With PBEsol, we obtain for rhombohedral BiAlO3 (space group R3c) a formation energy from the elements of -2.21 eV per atom.
Calculations on a sheet of InS (two layers, parallel, S over In) with PBE+D3(BJ) yield an ionisation energy of 6.10 eV.
Calculations on Pb2CSn (space group P63mc) with TPSS yield an electronic density of states near the Fermi level (within about 0.4 eV) of 0.524 states/eV per atom.
With PBEsol, we obtain for WVO4 (space group Pnc2) (remark: doubtful) an atomic volume of 10.4 Å3/atom.
With HSE06@PBE, we obtain for K2PtS2 (space group Immm) a calculated band gap Eg of 2.42 eV.
Calculations on A-type Y2O3 (space group P-3m1) with GW (G0W0 from PBEsol) yield a calculated band gap Eg of 5.88 eV. When Y2O3 (Ia-3) is measured, the band gap is 5.6 eV (approximate).
With LDA, we obtain for ZrSnS2Te2 (space group P3m1) a formation energy from the elements of -0.78 eV per atom.
With PBE+D3(BJ), we obtain for AlAs an electron band mass of 0.32 mₑ. When AlAs (F-43m) is measured, the electron mass is 0.71 m_e (low temperature).
Calculations on Ni6FePt (space group Fm-3m) (superlattice period 1 + 1) with PBE yield a net magnetization of 0.89 μB per atom.
With PET-OMAD-S+D3(BJ) (machine-learned potential), we obtain for Cd3STe2 (space group Imm2) an atomic volume of 29.7 Å3/atom.
With r2SCAN, we obtain for HfZrCN (space group Pm) (superlattice period 2 + 2) a mass per unit volume of 9.971 g/cm³, a mean nearest-neighbor separation of 2.284 Å, a cell parameter a of 5.650 Å, a lattice parameter b of 3.268 Å, a c-axis lattice parameter of 10.83 Å and a conventional-cell β of 99.96 degrees.
With PBEsol, we obtain for ferroelectric LiNbO3 a mass per unit volume of 4.684 g/cm³, a mean nearest-neighbor separation of 1.914 Å, a cell parameter a of 5.127 Å and a mean separation ⟨d⟩ between niobium and its 6 closest neighbors of 1.997 Å. Experimentally, it has a density of 4.7 g/cm³ (point group 3m, single crystal) and a = 5.148, c = 13.863 Å (hexagonal axes).
Calculations on a 2D slab of MnBi2Te4 (bilayer, parallel stacking, Te over Bi) with PBE+D3(BJ) yield a largest local magnetic moment (spin contribution) of 4.059 μB and a binding energy per unit area between the two layers of 0.392 J m⁻².
With TPSS, we obtain for a 2D slab of GeSb2Te4 (remark: doubtful) an electron affinity χ of 4.15 eV.
Calculations on CsCl-type CrFe (superlattice period 1 + 1) with LDA yield a calculated band gap Eg of 0.00 eV.
Calculations on Co2Pd2BiSbAs2 (space group Pmm2) (2 + 2 superlattice) with r2SCAN yield a mean separation ⟨d⟩ between bismuth and its 6 closest neighbors of 2.702 Å.
With r2SCAN, we obtain for In2Al4As4BiP (space group P3m1) (2 + 2 superlattice) an electronic density of states near the Fermi level (within about 0.4 eV) of 0.125 states/eV per atom.
Calculations on ordered Zr0.5Ti0.5N (space group P-6m2) (superlattice period 3 + 3) with LDA yield an electronic density of states near the Fermi level (within about 0.4 eV) of 0.343 states/eV per atom.
With BLYP, we obtain for CrFeC2 (space group P-6m2) an electronic density of states near the Fermi level (within about 0.4 eV) of 0.647 states/eV per atom, a spin polarization near the Fermi level of 7.00 % and a largest local magnetic moment (spin contribution) of 1.504 μB.
With MACE-MPA-0 (machine-learned potential), we obtain for AlFe2 (space group Fd-3m) a formation energy from the elements of -0.11 eV per atom.
With PBE+D3(BJ), we obtain for a 2D slab of Bi2Se3 (bilayer, parallel stacking, Se over Bi) an electron affinity χ of 5.01 eV.
Calculations on KSnP (space group P63mc) with r2SCAN yield an orientationally averaged effective hole mass (harmonic average) of 0.453 mₑ.
With PBE+D3(BJ), we obtain for NbMoSe2S2 (space group P3m1) (superlattice period 2 + 2) a mass per unit volume of 5.930 g/cm³, a mean nearest-neighbor separation of 2.475 Å, a cell parameter a of 3.286 Å, a c-axis lattice parameter of 12.30 Å, a mean separation ⟨d⟩ between selenium and its 3 closest neighbors of 2.561 Å and a mean separation ⟨d⟩ between sulfur and its 3 closest neighbors of 2.432 Å.
With PET-MAD-S 1.6 (machine-learned potential), we obtain for PdGe (space group P63/mmc) a formation energy from the elements of -0.34 eV per atom.